DFT results

Formula; Space group; System; Functional; Remark; Result
hexagonal Ti₂AlC; P6₃/mmc; molybdenum dopant on an aluminum site (Mo_Al); RPBE on r2SCAN geometries; not checked against measurements; heat of solution of molybdenum (references: bulk Mo and bulk Al) 2.05 eV
interstitial Ni impurity in hydrogenated silicon nitride dielectric (amorphous SiN:H, [H] = 20 at.%); -; defect charge +2, energetically preferred site of each cell, arithmetic mean over cells; DFT (r2SCAN); "this method missed its lab check; the glass is a bond-switching model; the guest binds to a flaw of the glass in some cells"; distance from Ni to its nearest neighbor 1.77 Å
wurtzite Al0.75Sc0.25N with Be on 8.33% of the cation sites and O on 8.33% of the anion sites; -; stress-free, one quasi-random Al32Sc12Be4N44O4 cell, single domain; DFT (PBEsol); not checked against measurements; "piezoelectric stress constant e33 2.51 C m⁻²; piezoelectric stress constant e31 -0.54 C m⁻²; piezoelectric stress constant e15 -0.22 C m⁻²; piezoelectric modulus e31,f of a laterally clamped film -1.92 C m⁻²"
the reaction TiCl4* + Si* → TiCl3* + SiCl* on Si-terminated C49-TiSi2(021) (axes a < c < b); -; -; r2SCAN+rVV10//rev-vdW-DF2; "the same calculation in rev-vdW-DF2 missed its lab check; the barrier may be too low, as DFT didn't follow the whole path; DFT didn't follow the whole path"; reaction barrier referenced to the separately adsorbed reactants 0.34 eV
gaseous OsBr2⁺; -; sextet, cation of: osmium dibromide; ωB97X-D3(BJ); -; "Os–Br distance (center to ligand) 2.316 Å; bromine–osmium–bromine angle 148 degrees"
Si2N2O; Cmc21; Al on Si's site, charge -1, atom: Si with 1 O at 1.58 Å and 3 N at 1.73 to 1.74 Å, 3.1 Å from the defect; PBEsol ΔSCF on r2SCAN geometries; "such values missed their lab check; the frozen core may make Si's shifts 10 to 20% too large"; Si 2p core-level binding energy shift from the defect-free crystal -0.97 eV
gallium(III) arsenide; -; nitrogen–vacancy defect pair (N_As–V_Ga), charge -2, spin 1/2, about C1 symmetry, nucleus: Ga with 4 As at 2.47 to 2.50 Å, 5.77 Å from the atom with the most spin; hybrid DFT (HSE06); the isotropic part lacks core polarization; "isotropic hyperfine parameter a(⁶⁹Ga) 42.4 MHz; axial hyperfine coupling constant b of ⁶⁹Ga (with A∥ = a + 2b) 11.2 MHz"
amorphous HfO₂ with 6.7×10¹⁴ OH/cm²; -; "H2 adsorbed on a full inhibitor layer of 3-hexyne (bound by hexyne + H* → C6H11*; 2.5 per nm²), in-plane cell area 1.19 nm²"; ωB97M-V//r2SCAN+rVV10; "r2SCAN+rVV10 missed its lab check on layers' densities and losses; one patch of a glass that a learned potential made"; ΔE_ads for the molecularly adsorbed state (negative = stable) -0.16 eV
amorphous mixed oxide of indium, gallium and zinc in the atomic proportions 2:3:1; -; "Ga atom (bonded to 4 O; 3.55 Å from the defect) at an O vacancy (charge 0; the missing O was bonded to 1 In and 2 Ga; nearest metals Ga at 1.5 Å, Ga at 1.5 Å, In at 2.3 Å, Ga at 2.7 Å and Ga at 3.5 Å)"; LAK on r2SCAN geometries; "such values missed their lab check; a learned potential made the glass"; ⁷¹Ga quadrupole coupling C_Q (eQV_zz/h) -23.1 MHz
boron on Si sites in the tetragonal WSi₂(110) / Ti-terminated TiN(111) coincidence interface; -; areal solute density 1/0.71 nm⁻², commensurate 4:9 surface cells, θ = 0.2°, ε(TiN) = 1.2%, 0.4%; DFT (PBEsol); "not checked against measurements; an idealized interface, with no sites tried inside the TiN"; min E_seg vs. substitutional solute in bulk WSi₂ (E_seg < 0: segregation favored) -0.70 eV
BN; F-43m; Ni on B's site, neutral, 3 unpaired electrons, 1e20 defects/cm³; HSE06 (partly with r2SCAN force constants) + T-matrix and Boltzmann transport; "the same calculation in r2SCAN missed its lab check; leaves out scattering by the defect's spin or reorientation; from a small supercell, whose images affect the defect strongly"; "lattice contribution to thermal conductivity at 300 K including boundary scattering with Lb = 20 nm 58.2 W m⁻¹ K⁻¹; lattice contribution to thermal conductivity at 300 K including boundary scattering with Lb = 100 nm 143 W m⁻¹ K⁻¹; lattice contribution to thermal conductivity at 300 K including boundary scattering with Lb = 1000 nm 248 W m⁻¹ K⁻¹"
aluminum nitride; -; hafnium dopant on an aluminum site (Hf_Al), in the q = +1 charge state; DFT (r2SCAN); such values missed their lab check; "mean N 1s BE shift vs. defect-free bulk in the initial-state approximation (3 atoms 2.0 Å from the defect centre, lower-valued of 2 groups at this distance) 0.80 eV; initial-state ΔEB(N 1s) w.r.t. perfect crystal (one atom at r = 2.0 Å from defect center, higher-valued of 2 site types at this r) 0.96 eV; initial-state N 1s core-level shift ΔEB with respect to the perfect crystal for the atom at 2.9 Å from the defect centre 0.92 eV"